DFT results

DFT-r2SCAN gives Ta3Cu (space group P4/mmm, No. 123) a lowest ω_opt(Γ) (< 0 if imaginary) of 110.5 cm^-1.

DFT-r2SCAN gives Ca2Mg3Pd2 (space group C2/m, No. 12) ((001)-plane biaxial strain: +2%, cell clamped out of plane) a lowest ω_opt(Γ) (< 0 if imaginary) of 73.21 cm^-1.